DFT results

## rhombohedral CuNaNb2O6 (R3, No. 146)
MACE-MPA-0 (machine-learned potential) results
shear modulus (Hill average): 37.83 GPa
Young's modulus (Hill average): 103.3 GPa
elastic constant C11: 200.8 GPa
elastic constant C12: 122.5 GPa
elastic constant C13: 82.36 GPa
elastic constant C33: 181.8 GPa

## Sr2TiSnO6 (I4/m)
SevenNet-l3i5 (machine-learned potential) results
volume: 13.0 Å³/atom